First-principles data

Task: estimate the HSEsol+SOC result for B1 C1 Ta2 (P3̄m1) (on the lattice of Ta2CN).
Answer: mean density of states in a window of roughly ±0.2 eV centred on EF 0.497 states/eV per atom

Q: What does r2SCAN+D3(BJ) give for Al2 P1 Zr6 (P6̄2m)?
A: The mean density of states in a window of roughly ±0.2 eV centred on EF is 0.909 states/eV per atom.

Task: estimate the HISS result for C1 Ge6 Si1 (R3m) (-1% uniaxial strain along [0001]).
Answer: mean density of states in a window of roughly ±0.2 eV centred on EF 0.038 states/eV per atom, E_strained − E_unstrained 1.278 meV/atom and uniaxial stress (+ tensile, − compressive) -2.165 GPa

Task: estimate the DFT (PBEsol) result for As2 In3 N1 (P3m1) (-1% biaxial strain in the (10-10) plane).
Answer: mean density of states in a window of roughly ±0.2 eV centred on EF 0.126 states/eV per atom, E_strained − E_unstrained 1.560 meV/atom and avg. in-plane stress (+ = tension) -1.075 GPa

Q: What does optB88-vdW give for Al1 Cu1 Pt1 Ru1 (P4₂/mmc) (on the lattice of PtAgCuAl)?
A: The mean density of states in a window of roughly ±0.2 eV centred on EF is 1.326 states/eV per atom.

Task: estimate the DFT (r2SCAN) result for Hf1 P2 S2 Zr1 (Imm2).
Answer: mean density of states in a window of roughly ±0.2 eV centred on EF 0.160 states/eV per atom

Task: estimate the DFT-LDA result for Ge1 Sb1 Te3 (R3m) (-2.4% uniaxial strain along [1-100], other dimensions held).
Answer: mean density of states in a window of roughly ±0.2 eV centred on EF 0.497 states/eV per atom, E_strained − E_unstrained 3.810 meV/atom and uniaxial stress (+ tensile, − compressive) -1.840 GPa

Q: What does r2SCAN+SOC give for Mg3Sc (P63/mmc)?
A: The mean density of states in a window of roughly ±0.2 eV centred on EF is 0.882 states/eV per atom.